AlKCs2H6 in #225 / GGA-PBEsol / harmonic mean of the directional hole effective masses: 3.024 m₀ / Voigt–Reuss–Hill shear modulus: 17.51 GPa / modulus of elasticity (Hill average): 42.22 GPa / elastic constant C11: 48.71 GPa / elastic constant C12: 11.50 GPa
HfCdAs2 in #166, on the lattice of MgHfAs2 / HSE / computed energy band gap: 0.0 eV
L12 FeNi3 in #221, +2.4% biaxial strain in the (001) plane / HSE / computed energy band gap: 0.0 eV
WSi3C4 in Amm2, -3% biaxial strain in the (001) plane / GGA-PBEsol / mean atomic volume: 11 Å3/atom